Calculated properties

Ho4Sb3 in I4/mmm, (112) surface
functional: DFT-PBEsol
surface energy: 0.80 J/m2